DFT results

Formula; Case; Method; Remark; Calculated mean energy of the minority-spin C p level in the gap relative to the VBM [eV]; Calculated onset of the minority-spin C p-derived gap state above the VBM [eV]; Calculated E_top(C p, minority spin, in gap) − E_VBM [eV]; Filling of the minority-spin C p level in the gap [%]; Share on C of the minority-spin C p level in the gap [%]
C-doped InAlP2 (P-4m2, 3.12% of In sites substituted, 3.4×10²⁰ cm⁻³); ordered alloy, periodic array of neutral dopants, at the undoped r2SCAN lattice, site symmetry m, no spin-orbit coupling; LAK on r2SCAN geometries; "not checked against measurements; another form is close in energy, and other methods may prefer it"; 1.61; 1.52; 1.64; 0.0; 37